Computed values

| compound | space group | theory | result |
|---|---|---|---|
| In₂AlN₃ | P3̄m1, trigonal | PBE | cell volume per atom 11 Å3/atom |
| ScInCu₂O₄ | P3̄1m, trigonal | PBE | harmonic mean of the directional hole effective masses 2.543 m0 |
| Au4PdIn2Sn | Pmm2 | PBEsol | cell volume per atom 20 Å3/atom |
| ZrWSe₄ | P6̄m2, hexagonal | optB88-vdW | G_VRH 20.06 GPa; VRH Young's modulus 52.02 GPa; second-order elastic constant C11 131.4 GPa; second-order elastic constant C12 53.26 GPa; second-order elastic constant C13 10.12 GPa; second-order elastic constant C33 45.10 GPa |